C14 Laves phase TaFe₂; DFT (PBEsol); spin moment of Ta: 0.07 μB; spin moment of Fe: 0.81 μB
C14 TaMn₂; DFT (PBEsol); spin moment of Ta: 0.01 μB; spin moment of Mn: 0.63 μB